adsorbed Mo cluster of size n = 4 on Cu(111), lowest-energy flat-lying configuration
functional: r2SCAN+rVV10
smallest Mo-Mo separation within the cluster: 2.31 Å
closest contact with a surface Cu atom: 2.57 Å
cluster charge by Bader (QTAIM) partitioning: 0.89 e
total Hirshfeld spin moment of the cluster: 0.2 μB
adhesion energy of the cluster to the support, without cluster relaxation energy (positive = attractive): 8.41 eV

Mo_5 on clean α-Al$_{2}$O$_{3}$(0001), lowest-energy flat-lying configuration
functional: r2SCAN+rVV10
remark: the flat form isn't level
smallest Mo-Mo separation within the cluster: 2.27 Å
closest contact with a surface O atom: 2.09 Å
cluster charge by Bader (QTAIM) partitioning: 0.56 e
total Hirshfeld spin moment of the cluster: 1.7 μB
adhesion energy of the cluster to the support, without cluster relaxation energy (positive = attractive): 8.04 eV

Mo_4 on clean tetragonal W$_{2}$N(001) (β-Mo$_{2}$N structure), lowest-energy flat-lying configuration
functional: DFT-PBEsol
remark: the surface is metastable, as it has a lower form
smallest Mo-Mo separation within the cluster: 2.42 Å
closest contact with a surface N atom: 2.09 Å
cluster charge by Bader (QTAIM) partitioning: 0.39 e
total Hirshfeld spin moment of the cluster: 0.0 μB
adhesion energy of the cluster to the support, without cluster relaxation energy (positive = attractive): 13.36 eV

Mo_6 cluster on the clean NiAl(110) surface, lowest-energy flat-lying configuration
functional: r2SCAN+rVV10
smallest Mo-Mo separation within the cluster: 2.19 Å
closest contact with a surface Ni atom: 2.52 Å
cluster charge by Bader (QTAIM) partitioning: -1.00 e
total Hirshfeld spin moment of the cluster: 1.1 μB
adhesion energy of the cluster to the support, without cluster relaxation energy (positive = attractive): 13.38 eV

Mo_3/TiO$_{2}$(110) (rutile, clean surface), lowest-energy 3D or upright configuration
functional: r2SCAN+rVV10
remark: depends on the slab's thickness
smallest Mo-Mo separation within the cluster: 2.22 Å
closest contact with a surface O atom: 2.10 Å
cluster charge by Bader (QTAIM) partitioning: 1.52 e
total Hirshfeld spin moment of the cluster: 0.4 μB
adhesion energy of the cluster to the support, without cluster relaxation energy (positive = attractive): 6.08 eV

cluster of 6 Mo atoms on adsorbate-free Si(100) in the p(2×2) buckled-dimer reconstruction, lowest-energy flat-lying configuration
functional: r2SCAN+rVV10
remark: an atom lies within the surface; the flat form isn't level
smallest Mo-Mo separation within the cluster: 2.25 Å
closest contact with a surface Si atom: 2.44 Å
cluster charge by Bader (QTAIM) partitioning: 1.71 e
total Hirshfeld spin moment of the cluster: 2.6 μB
adhesion energy of the cluster to the support, without cluster relaxation energy (positive = attractive): 17.30 eV

4-atom Mo nucleus on Mo(110) (homoepitaxy), lowest-energy flat-lying configuration
functional: r2SCAN+rVV10
smallest Mo-Mo separation within the cluster: 2.55 Å
closest contact with a surface Mo atom: 2.52 Å
cluster charge by Bader (QTAIM) partitioning: -0.29 e
total Hirshfeld spin moment of the cluster: 0.0 μB
adhesion energy of the cluster to the support, without cluster relaxation energy (positive = attractive): 14.57 eV

a 6-atom Mo cluster on bare θ-TaN(0001), ending in Ta, lowest heaped or upright form
functional: DFT-PBEsol
smallest Mo-Mo separation within the cluster: 2.31 Å
closest contact with a surface Ta atom: 2.55 Å
cluster charge by Bader (QTAIM) partitioning: -1.32 e
total Hirshfeld spin moment of the cluster: 0.0 μB
adhesion energy of the cluster to the support, without cluster relaxation energy (positive = attractive): 20.89 eV

Mo_6 cluster on 1L-WSe$_{2}$, lowest-energy flat-lying configuration
functional: r2SCAN+rVV10
remark: the program warned about an electronic state
smallest Mo-Mo separation within the cluster: 2.12 Å
closest contact with a surface Se atom: 2.52 Å
cluster charge by Bader (QTAIM) partitioning: 1.06 e
total Hirshfeld spin moment of the cluster: 0.5 μB
adhesion energy of the cluster to the support, without cluster relaxation energy (positive = attractive): 3.58 eV

adsorbed Mo cluster of size n = 4 on Rh(111), lowest-energy flat-lying configuration
functional: DFT-PBEsol
smallest Mo-Mo separation within the cluster: 2.45 Å
closest contact with a surface Rh atom: 2.48 Å
cluster charge by Bader (QTAIM) partitioning: 1.54 e
total Hirshfeld spin moment of the cluster: 0.0 μB
adhesion energy of the cluster to the support, without cluster relaxation energy (positive = attractive): 13.80 eV

Mo_3 cluster on the clean GaN(10$\bar{1}$0) surface, lowest-energy flat-lying configuration
functional: r2SCAN+rVV10
smallest Mo-Mo separation within the cluster: 2.28 Å
closest contact with a surface N atom: 2.03 Å
cluster charge by Bader (QTAIM) partitioning: 0.96 e
total Hirshfeld spin moment of the cluster: 1.5 μB
adhesion energy of the cluster to the support, without cluster relaxation energy (positive = attractive): 7.08 eV

4-atom Mo cluster on hydroxylated monoclinic HfO2(-111), with 2.3 terminal OH and 2.3 bridging OH per nm², lowest-energy 3D or upright configuration
functional: r2SCAN+rVV10
smallest Mo-Mo separation within the cluster: 2.15 Å
closest contact with a surface O atom: 2.15 Å
cluster charge by Bader (QTAIM) partitioning: 0.76 e
total Hirshfeld spin moment of the cluster: 0.0 μB
adhesion energy of the cluster to the support, without cluster relaxation energy (positive = attractive): 5.78 eV

a 4-atom Mo cluster on monolayer 1T-HfS2, lowest heaped or upright form
functional: r2SCAN+rVV10
smallest Mo-Mo separation within the cluster: 2.39 Å
closest contact with a surface S atom: 2.34 Å
cluster charge by Bader (QTAIM) partitioning: 1.75 e
total Hirshfeld spin moment of the cluster: 1.0 μB
adhesion energy of the cluster to the support, without cluster relaxation energy (positive = attractive): 8.29 eV

Mo_6 supported on α-cristobalite SiO$_{2}$(101) at a surface NH$_{2}$ coverage of 4.9 nm⁻², lowest-energy 3D or upright configuration
functional: r2SCAN+rVV10
remark: may include a change of the surface itself; the surface is metastable, as it has a lower form
smallest Mo-Mo separation within the cluster: 2.21 Å
closest contact with a surface N atom: 2.31 Å
cluster charge by Bader (QTAIM) partitioning: 0.08 e
total Hirshfeld spin moment of the cluster: 0.0 μB
adhesion energy of the cluster to the support, without cluster relaxation energy (positive = attractive): 3.30 eV

Mo_2 cluster on a 1T-SnS$_{2}$ monolayer, lowest-energy 3D or upright configuration
functional: r2SCAN+rVV10
smallest Mo-Mo separation within the cluster: 2.27 Å
closest contact with a surface S atom: 2.35 Å
cluster charge by Bader (QTAIM) partitioning: 1.39 e
total Hirshfeld spin moment of the cluster: 1.3 μB
adhesion energy of the cluster to the support, without cluster relaxation energy (positive = attractive): 3.69 eV